1. WBe2B2 [No. 139]: r2SCAN meta-GGA compression modulus 252 GPa
2. cubic BaF2 [Fm-3m]: DFT (PBE) compression modulus 54 GPa [experimental value: bulk modulus = 58.1 GPa (adiabatic)]